[r2SCAN] orthorhombic Zr6SnBi in Amm2, orthorhombic: interband part of Im ε(ω) at a photon energy of 3 eV = 15, interband part of Im ε(ω) at a photon energy of 5 eV = 11
[r2SCAN] hexagonal MoNi5 in P-62m, hexagonal: logarithmic volume derivative of the magnetic moment = 10.9, inverse volume compressibility = 242 GPa